DFT results

SnZr3O8 (space group C2/m) by rigid-ion Morse (force field) → cell volume per atom 13 Å³/atom